First-principles data

* Ag1 Cu3 (No. 123), (1 1 0) facet, slab thickness = 7.6 Å: r2SCAN γ_surf 1.39 J/m^2
* Br2 Cu1 Li4 N1 (No. 71), (1 0 0) facet, slab thickness = 7.3 Å: HSE06 (remark: doubtful: it includes the strain energy of another functional's geometry) γ_surf 0.69 J/m^2
* Pd1 Ru5 Zr6 (No. 71), (0 0 1) facet, slab thickness = 20.7 Å: vdW-DF3-opt2 (remark: doubtful: it includes the strain energy of another functional's geometry) γ_surf 2.22 J/m^2
* SrAu6Ge (R-3m), (11-20) surface, 10.3 Å film: PBEsol γ_surf 0.92 J/m^2
* Cu1 Rh1 Sc1 Si2 (No. 119), (1 0 0) facet, slab thickness = 5.7 Å: HISS (remark: doubtful: it includes the strain energy of another functional's geometry) γ_surf 1.96 J/m^2
* sodium diselenide (NaSe) (No. 194), (11-20) facet, slab thickness = 11.6 Å: HISS (remark: doubtful: it includes the strain energy of another functional's geometry) γ_surf 0.36 J/m^2
* C40 tantalum digermanide, (0001) facet, slab thickness = 6.7 Å: PET-OMat-S (machine-learned potential) (remark: doubtful) γ_surf 1.51 J/m^2
* Ba2CaSeO6 (Fm-3m), (110) surface, 5.8 Å film: r2SCAN γ_surf 1.28 J/m^2
* MgZn2Te3 (I-4m2), (100) surface, 8.7 Å film: MS0 (remark: doubtful: it includes the strain energy of another functional's geometry) γ_surf 0.32 J/m^2
* MgLaPd4In2 (R-3m), (11-20) surface, 9.1 Å film: PBEsol γ_surf 1.15 J/m^2
* Ag1 Ba1 Bi1 Sr1 (No. 216), (1 1 0) facet, slab thickness = 5.7 Å: PBEsol γ_surf 0.50 J/m^2
* Br3 Fr1 Rb2 (No. 164), (10-10) facet, slab thickness = 4.3 Å: PET-MAD-S 1.6 (machine-learned potential) γ_surf 0.23 J/m^2
* P2 Rh1 Ru1 Sr1 (No. 119), (1 0 0) facet, slab thickness = 3.9 Å: r2SCAN+SOC (remark: doubtful: it includes the strain energy of another functional's geometry) γ_surf 1.40 J/m^2
* Hf1 Mo6 Ta5 (No. 71), (0 0 1) facet, slab thickness = 13.6 Å: r2SCAN γ_surf 2.86 J/m^2
* RbTlS (P3m1), (11-20) surface, 4.3 Å film: MACE-MPA-0+D3(BJ) (machine-learned potential) γ_surf 0.32 J/m^2
* Bi1 Cd1 Cl1 S2 (No. 12), (1 0 0) facet, slab thickness = 12.7 Å: PBEsol γ_surf 0.45 J/m^2
* V3W5 (P4/mmm), (110) surface, 10.9 Å film: GAM (remark: doubtful: it includes the strain energy of another functional's geometry) γ_surf 3.77 J/m^2
* ordered PdGe0.5Si0.5 (No. 4), (1 0 0) facet, slab thickness = 9.8 Å: PBEsol γ_surf 0.84 J/m^2
* ordered LiBa0.5Ca0.5P (No. 164), (11-20) facet, slab thickness = 6.6 Å: r2SCAN γ_surf 0.80 J/m^2
* La2 Pd2 Pt1 (No. 71), (0 1 0) facet, slab thickness = 13.3 Å: HSEsol (remark: doubtful: it includes the strain energy of another functional's geometry) γ_surf 1.11 J/m^2
* Zr4C2TeSe (P-6m2), (11-20) surface, 5.2 Å film: r2SCAN γ_surf 1.81 J/m^2
* Sc2 Zn1 (No. 139), (1 0 0) facet, slab thickness = 9.8 Å: TM (remark: doubtful: it includes the strain energy of another functional's geometry) γ_surf 1.63 J/m^2
* CsLiCdO2 (P-1), (010) surface, 5.6 Å film: HSEsol (remark: doubtful: it includes the strain energy of another functional's geometry) γ_surf 0.54 J/m^2
* Pb1 Se5 Sn4 (No. 12), (1 0 0) facet, slab thickness = 18.3 Å: MACE-MPA-0 (machine-learned potential) (remark: doubtful: the cells may differ in a second way, such as a distortion that only some of them made, so their differences needn't come from the stated change) γ_surf 0.22 J/m^2
* Au2 Ca1 In2 (No. 139), (1 0 0) facet, slab thickness = 6.5 Å: HSE06 (remark: doubtful: it includes the strain energy of another functional's geometry) γ_surf 0.72 J/m^2
* Bi2 O1 Sc4 (No. 139), (1 0 0) facet, slab thickness = 8.6 Å: PBEsol γ_surf 1.04 J/m^2
* Al1 Co1 Cu1 Ni1 (No. 216), (1 1 0) facet, slab thickness = 4.0 Å: EAM (force field) γ_surf 1.43 J/m^2
* C1 Cr1 N2 Ti2 (No. 71), (0 1 0) facet, slab thickness = 8.3 Å: MACE-MPA-0 (machine-learned potential) γ_surf 1.75 J/m^2
* Al2 As1 Ga1 P2 (No. 44), (0 1 0) facet, slab thickness = 5.9 Å: rev-vdW-DF2 (remark: doubtful: it includes the strain energy of another functional's geometry) γ_surf 1.02 J/m^2
* Hg1 Sn1 Te4 Tl2 (No. 121), (1 0 0) facet, slab thickness = 12.6 Å: optB88-vdW (remark: doubtful: it includes the strain energy of another functional's geometry) γ_surf 0.30 J/m^2
* tellurium (Te) (No. 221), (0 0 1) facet, slab thickness = 9.5 Å: WC (remark: doubtful: it includes the strain energy of another functional's geometry) γ_surf 0.21 J/m^2
* Co1 Rh2 (No. 164), (10-10) facet, slab thickness = 6.8 Å: HSE06 (remark: doubtful: it includes the strain energy of another functional's geometry) γ_surf 1.98 J/m^2